Computed values

r2SCAN on HSE06 geometries predicts that the manganese–lithium complex (Mn_Ga–Li_Ga) in wurtzite GaN (P6_3mc) (charge +1, spin 1/2, about Cs symmetry, nucleus: Ga with 4 N at 1.93 to 2.02 Å, 3.2 Å from the atom with the most spin, mean of 2 alike) (remark: the ground state is unsure; may not be the lowest state of this charge; may be spin-contaminated; the isotropic part lacks core polarization; in a test radical the isotropic part was over 25% off the all-electron value) has an isotropic ⁶⁹Ga hyperfine coupling a of 56.8 MHz and an axial ⁶⁹Ga hyperfine coupling b (A∥ = a + 2b) of 4.46 MHz.